Simulation summary

According to r2SCAN meta-GGA, Al<sub>2</sub>NP [Pmc2<sub>1</sub>] (at 4 GPa) (remark: without LO-TO splitting) has a highest Γ-point phonon frequency of 701 cm⁻¹.